interstitial H in a non-crystalline In-Al-Zn mixed oxide (In:Al:Zn = 3:1:2 by moles of metal), charge: +1, species: hydroxyl, metal neighbors of O: Al 1.89 Å, Zn 2.03 Å, In 2.36 Å, H to next O: 1.47 Å / DFT-r2SCAN (remark: a learned potential made the glass; this method's wavenumbers just missed their lab check) / harmonic wavenumber of the O–H stretching mode: 2446 cm⁻¹ / r(O–H): 1.030 Å / Bader charge of the hydrogen atom: 0.62 e